DFT results

| Crystal | Space group | System | Functional | Remark | Result | measured |
|---|---|---|---|---|---|---|
| UNi2In | Fm-3m | +2.4% (001) biaxial strain | HISS | - | V/N 17.7 Å³/atom | - |
| ZrMnCoSn | F-43m | - | DFT-LDA | - | E_form -0.26 eV atom⁻¹ | - |
| Pt2Pd5 | C2/m | -2% (001) biaxial strain | WC | - | N(E) within ~0.2 eV of EF 1.896 states/eV per atom | - |
| LaYCu2O4 | P-3m1 | - | r2SCAN meta-GGA | - | electron effective mass m* 0.87 m0 | - |
| NiMoF6 | R-3 | - | vdW-DF2 | doubtful: the gap is so narrow that the bands may be crossed or inverted | theoretical E_gap 0.12 eV | - |
| ordered Ge1.5Si0.5C | Imm2 | - | r2SCAN meta-GGA | - | E_form 0.91 eV atom⁻¹ | - |
| C2CdN2Se2 | P21/c | - | r2SCAN+D3(BJ) | - | orientationally averaged effective hole mass (harmonic average) 1.288 m0 | - |
| Hf2SnSSe5 | Cm | - | rev-vdW-DF2 | - | E_form -1.01 eV atom⁻¹ | - |
| FePdNi | P-6m2 | - | mBEEF | - | E_form -0.07 eV atom⁻¹ | - |
| Fe3Al2Si | P-3m1 | - | PBEsol+SOC | - | N(E) within ~0.2 eV of EF 0.914 states/eV per atom; largest local spin magnetic moment μ_spin 0.365 Bohr magnetons; maximum absolute m_orb over all atomic sites 0.019 Bohr magnetons | - |
| V4CoSe8 | C2/m | on the lattice of Ti4CoSe8 | HSE06 hybrid DFT | - | N(E) within ~0.4 eV of EF 0.184 states/eV per atom; spin polarization near EF 89.19 %; largest local spin magnetic moment μ_spin 1.721 Bohr magnetons | - |
| Li4MnVP3O12 | P1 | - | PET-OMat-S (machine-learned potential) | - | V/N 11.6 Å³/atom | - |
| CsRb3Gd4Te8 | R-3m | - | HSE06 hybrid DFT | - | theoretical E_gap 1.78 eV | - |
| LiC2Se2 | C2/m | - | r2SCAN meta-GGA | - | theoretical minimum vertical band gap 1.110 eV | - |
| manganese(II) oxide | R-3m | - | HSE06 hybrid DFT | - | largest local spin magnetic moment μ_spin 4.509 Bohr magnetons | ordered moment 4.7 μB (NaCl type, rhombohedrally distorted, for Mn) |
| ZrFePd2 | I4/mmm | - | r2SCAN meta-GGA | - | N(E) within ~0.2 eV of EF 0.583 states/eV per atom; Fermi velocity averaged over the Fermi surface 4.347 10⁵ m/s; spin polarization near EF -46.09 %; Hill shear modulus 62.30 GPa; VRH Young's modulus 165.5 GPa; C11 199.3 GPa | - |